DFT results

triclinic In₅AsP₃Sb in #1 | DFT (PBEsol) | energy of mixing from In5As4Sb and In5P4Sb in the I-4 structure: 1.176 meV/atom
triclinic In₅As₃PSb in #1 | r2SCAN-L (remark: doubtful: it includes the strain energy of another functional's geometry) | energy of mixing from In5As4Sb and In5P4Sb in the I-4 structure: 0.804 meV/atom
triclinic In₅As₂P₂Sb in #1 | r2SCAN-L (remark: doubtful: it includes the strain energy of another functional's geometry) | energy of mixing from In5As4Sb and In5P4Sb in the I-4 structure: 1.106 meV/atom